When the (1 0 1) facet of Cs3Mg2Cl7 [I4/mmm] is calculated with r2SCAN+rVV10, the specific surface energy is 0.32 J/m2.

When BaGa2SiSe6 (trigonal, R3) is measured, the band gap is 2.88 eV. We ran DFT-HSE06 on BaGa2SiSe6 [P1] and found that its calculated electronic band gap is 3.15 eV.